| Crystal | Symmetry | Functional | Remark | Enthalpy of mixing ΔH$_{mix}$ from the C2/c end members LuFCl$_2$ and YFCl$_2$ [meV atom⁻¹] |
|---|---|---|---|---|
| LuYF$_2$Cl$_4$ | C2 | DFT-LDA | doubtful: it includes the strain energy of another functional's geometry | 0.694 |